Simulation summary

HSE06 predicts that Sr2Pd3Sb4 (P-4m2) has a calculated bandgap of 0.00 eV.

HISS gives GdY3Ga4O12 (Pm) a calculated bandgap of 6.84 eV.

evGW0@r²SCAN gives GaBP2 (P-4m2) (on the lattice of GaBAs2) a calculated bandgap of 1.73 eV.

HISS+SOC gives CsRbPdGe2 (P-6m2) a calculated bandgap of 0.93 eV.

PBEsol predicts that Ni4YMg (F-43m, no. 216) has a calculated bandgap of 0.00 eV.

HSE06 predicts that CaAg2Si2 (I4/mmm) (-2.4% biaxial strain in the (100) plane) has a calculated bandgap of 0.00 eV.

PBE0@PBE gives ordered Y2Hf0.5Zr1.5O7 (R-3m, no. 166) a calculated bandgap of 5.44 eV.

SOGGA11-X predicts that LaY3Ge2Mo2O16 (C2, no. 5) (biaxially strained by +3% in the (010) plane) has a calculated bandgap of 5.78 eV.

HSE06 predicts that ordered Sn0.5Ge0.5Se0.125S0.125Te0.75 (P-1, no. 2) (biaxially strained by +1.2% in the (001) plane) has a calculated bandgap of 0.44 eV.

r²SCAN+rVV10 gives BaLi2SiO4 (I-42m, no. 121) (biaxially strained by +2% in the (100) plane) a calculated bandgap of 5.17 eV.

rev-vdW-DF2 predicts that Hf5C4O (R-3m, no. 166) (-3% uniaxial strain parallel to [11-20]) has a calculated bandgap of 0.00 eV.

GW (G0W0@PBE) predicts that ZnHgMgS3 (P3m1, no. 156) has a calculated bandgap of 1.58 eV.